Computed values

Nb-O bond breaking by HF₂⁻(aq) in Nb₂O₅ modeled as a NbO(OH)₂-ONbO(OH)₂ cluster, 1 M etchant, 3 more waters treated explicitly, bond from the metal to the incoming group forms first | LC-ωPBE-D3(BJ)/SMD//B3LYP-D4 (remark: this method missed its lab check; the metal has fewer neighbors than in many solids, so may react far more easily than its film; the metal may hold too few waters; ωB97M-V's barriers on metals are below measured ones; forms with a further bridge, which can be much lower, were left out) | Gibbs energy of activation at 25 °C taken as the largest increase from the reactants or any preceding minimum: 43.4 kJ mol⁻¹ | log10 k (Eyring, per bond, k in s⁻¹, 25 °C, 1 M etchant): 5.2
Ni substituting for Si at the Σ5 (210)[001] symmetric tilt grain boundary in fluorite NiSi₂, Si site at 2.4 Å from the GB plane, 1 antisite/1.30 nm² | r2SCAN meta-GGA (remark: not checked against measurements) | bulk-to-segregation-site energy difference for the solute, substitutional in bulk NiSi₂ as reference (negative = exothermic segregation): -0.10 eV
germanium, substitutional hydrogen impurity, defect charge -3, off-center H resembling an interstitial next to a vacancy, scattering by free carriers excluded, 1e20 defects per cm³, at 300 K within the RTA | PBEsol (partly with r²SCAN force constants) + T-matrix and Boltzmann transport (remark: the same calculation in r2SCAN missed its lab check on dopants that give free carriers; rough, as its electronic state depends on the k-points; the host's gap nearly or wholly closes in this functional; rough, as an atom is too loosely held to be harmonic; sensitive to a small gap between the defect's levels) | upper cutoff frequency for 50% of the cumulative phonon thermal conductivity: 0.89 THz | phonon MFP at 50% thermal conductivity accumulation: 110 nm
AlH₃ on the (110) surface of molybdenum | detailed balance with unit sticking on rev-vdW-DF2 (remark: this method missed its lab check on binding energies; some starts fell apart, so it may be short-lived) | log10 of the rate constant for desorption in s⁻¹ at 200 °C: -17.1 | log10 of the rate constant for desorption in s⁻¹ at 300 °C: -11.3 | log10 of the rate constant for desorption in s⁻¹ at 400 °C: -7.3
freestanding (001)-oriented rutile TiO₂ (P42/mnm) film 10 cation layers thick, (2×2) surface cell of 84 Å², 4 NH₃ adsorbed per side | LDA on r²SCAN+rVV10 geometries (remark: not checked against measurements) | surface energy γ (mean of both faces, relative to the crystal and free NH3 at 0 K): 0.47 J/m^2 | [E(slab + n NH₃) − E(bare slab) − n E(NH₃)]/n: -1.461 eV
scandium–titanium neutral-atom pair in isolation, lowest electronic state found, relative to the separated-atom limit | scalar-relativistic Hartree-Fock (remark: not checked against measurements) | energy relative to the separated atoms at R = 1.1 Å: 53.17 eV | energy relative to the separated atoms at R = 1.2 Å: 35.94 eV | energy relative to the separated atoms at R = 1.3 Å: 24.57 eV | energy relative to the separated atoms at R = 1.4 Å: 17.09 eV | energy relative to the separated atoms at R = 1.5 Å: 12.21 eV | energy relative to the separated atoms at R = 1.6 Å: 8.925 eV
β-trisilicon tetranitride, substitutional germanium impurity at the silicon site, charge -1, spin 1/2, about Cs symmetry, nucleus: Ge with 4 N at 1.88 to 1.92 Å, part of the defect and with the most spin | r²SCAN on HSE06 geometries (remark: this charge is never the stable one; the isotropic part lacks core polarization) | ⁷³Ge isotropic HF parameter a: -642 MHz | uniaxial part (A∥ − A_iso)/2 of the Ge-73 hyperfine tensor: -9.81 MHz
H at an interstitial site in amorphous In-Ga-Zn oxide (In:Ga:Zn = 3:1:2 at. ratio), mean over 6 sites with 3 In around the hydroxyl's O, Fermi level at the conduction band minimum, against ½H2 | HSE06 hybrid DFT (remark: a learned potential made the glass; not checked against measurements) | formation energy of the defect in the +1 charge state: -0.99 eV
(La, Ta) co-doped monoclinic ZrO₂ (P21/c) with 6.25% La and 6.25% Ta on the cation sites, epitaxial constraint: polar phase (001), biaxial strain -2%, orientation of lowest energy for this phase, 1 SQS, Zr₂₈La₂Ta₂O₆₄ | DFT (PBEsol) (remark: not checked against measurements) | min(a_pc, b_pc, c_pc): 4.984 Å | intermediate pseudocubic lattice parameter: 5.171 Å | max(a_pc, b_pc, c_pc): 5.425 Å
AlMe2Cl adsorbed on θ-TaN(0001), with a full layer of NH in the places of the next N, coverage 1.12 × 10¹⁴ cm⁻², molecular state | r²SCAN+rVV10 (remark: not checked against measurements; an idealized termination) | E(adsorbate/surface) − E(surface) − ½E([AlMe2Cl]2): -0.51 eV
V_O in a-In-Zn-O (In:Zn = 1:2), electron chemical potential at the CBM, ½O₂ as the reservoir | r2SCAN meta-GGA (remark: a learned potential made the glass; not checked against measurements) | σ(E_f) at the most stable site across samples, q = +2: 0.24 eV | σ(E_f) at the most stable site across samples, q = 0: 0.24 eV
elemental silicon, niobium interstitial, charge +1, spin 1, about C3v symmetry, nucleus: Si with 4 Si at 2.34 to 2.46 Å and 1 Nb at 2.81 Å, 2.81 Å from the atom with the most spin, mean of 3 alike | HSE06 hybrid DFT (remark: sensitive to the k-mesh; the isotropic part lacks core polarization) | Si-29 contact hyperfine constant: 1.52 MHz | axial spin-dipolar term b of the ²⁹Si A-tensor (A∥ = a_iso + 2b): -2.35 MHz
reaction AsClBr₂(g) + e⁻ → AsClBr⁺(g) + Br⁻(g) + e⁻ | PBE0-D3(BJ)//ωB97X-D3(BJ) (remark: not checked against measurements) | thermodynamic threshold energy at 0 K: 7.86 eV
regular Si-N bond near the interface of nitrided SiO2 on Si(001), 1.5 Å into the amorphous SiO2 from interface 1, total charge 0, reaction: Si-N + H2 → Si-H + H-N | r²SCAN+rVV10 + transition-state theory with a kT/h prefactor (remark: one path at one site in one model; may include a change elsewhere in the stack; the reactants have a lower arrangement; not checked against measurements) | log10(k_f/s⁻¹) with zero-point energy correction at 125 °C: -11.5 | log10(k_f/s⁻¹) with zero-point energy correction at 400 °C: -1.3
reaction Co(acac)* + H* → Co* + Hacac* on Co(0001), Hacac: acetylacetone (enol), acac: acetylacetonate | rev-vdW-DF2 (remark: this method missed its lab check; only an estimate, as no saddle converged) | transition-state energy relative to the separately adsorbed reactants: 1.34 eV
reaction WOCl4(g) + 5/2 Si2H6(g) → WSi2(s) + 2 SiCl2(g) + SiO(g) + 15/2 H2(g) | ωB97M-V with measured sublimation enthalpies and rev-vdW-DF2's formation energy of the solid (remark: this method missed its lab check) | ΔH_298K for the reaction: -0.64 eV